First-principles data

| formula | space group | functional | remark | result |
|---|---|---|---|---|
| Hf2MoN3 | P-6m2 | LDA | - | electronic density of states near the Fermi level (within about 0.4 eV) 0.543 states/eV per atom |
| orthorhombic NbSe5 | Cmcm | HISS | doubtful | electronic density of states near the Fermi level (within about 0.4 eV) 0.260 states/eV per atom |
| tetragonal Ir4Ru5 | I4/mmm | PBEsol+DMFT | - | maximum PM-phase persistent d-shell moment 0.113 μ_B; largest instantaneous d-shell magnetic moment 1.573 μ_B; mass enhancement m*/m 1.120 |
| rhombohedral YBiC3N6 | R3c | MACE-MPA-0 (machine-learned potential) | - | Hill shear modulus 20.85 GPa; Young's modulus (Voigt–Reuss–Hill average) 57.72 GPa; highest phonon frequency at q = 0 for the cell used in the calculation 2266 1/cm; energy relative to the composition-weighted average of Y2C3N6 and Bi2C3N6 in their R-3c forms -15.76 meV atom⁻¹; isotropic Poisson ratio (VRH) 0.385; v_L (polycrystal) 5.452 km s⁻¹ |